Computed values

r2SCAN+D4 predicts that Mo3SbTe5 (No. 164) has an E_form of 0.14 eV/atom. r²SCAN predicts that KGaO2 (I-42d) has a ρ of 3.89 g/cm3, a signed distance to the hull of all other phases (positive above) of -139 meV/atom and an E_coh of 4.39 eV/atom. Experiment gives KGaO2 (Pbca) a density of 3.78 g/cm³.